- cubic boron arsenide, Li(i)×, 54-atom cell, B-rich growth conditions: GGA-PBE (remark: doubtful) formation energy E_f 1.52 eV